When the initial uptake of bis(ethylcyclopentadienyl)ruthenium with no inhibitor on clean Ru(0001) versus NH2/NH3-terminated AlN(0001) (3:1 ratio, all topmost Al atoms capped) (precursor at 10 Pa) is calculated with transition-state theory on r2SCAN+rVV10 (no better than guessing on published processes) (remark: this method missed its lab check on sticking probabilities; first steps on ideal surfaces, not a film's selectivity; this approach missed its lab check on selectivity; uptake on AlN may be too low; uptake on Ru(0001) may be too high), the log10 of the uptake rate on Ru(0001) over that on AlN (150 °C) is 36.6, the log10 of the uptake rate on Ru(0001) over that on AlN (250 °C) is 30.5 and the log10 of the uptake rate on Ru(0001) over that on AlN (350 °C) is 26.3.